Calculated properties

## chalcopyrite magnesium silicon arsenide, Se$_\text{Si}$ center, 1 in 8
PET-OMat-S (machine-learned potential) results
substitution energy: 1.85 eV

## Zn$_{4}$Cd$_{3}$Se$_{7}$ (R3, #146), Hg$_\text{Cd}$ center, 1 in 6
r²SCAN results
substitution energy: 1.03 eV

## V$_{2}$CS$_{2}$ (R-3m, #166), Bi$_\text{S}$ center, 1 in 14
PET-OMAD-S (machine-learned potential) results
remark: doubtful: it includes the strain energy of another functional's geometry
substitution energy: 0.99 eV

## α-silver gallium oxide (R-3m, #166), Al$_\text{Ag}$ center, 1 in 7
r²SCAN results
substitution energy: -0.74 eV